Simulation summary

a-SiO₂ (4.1 OH/nm²), tricarbonyl(trimethylenemethane)ruthenium adsorbed on a full inhibitor layer of 1,2,4-triazole (bound by triazole + OH* → C2H2N3* + H2O; 3.4 per nm²), less one molecule per cell,, 1.45 nm² cell by HSE06-D3(BJ)//r2SCAN+rVV10 (remark: not checked against measurements; one patch of a glass that a learned potential made; the slab has a lower form) => molecular ΔE_ads (negative for binding) -0.70 eV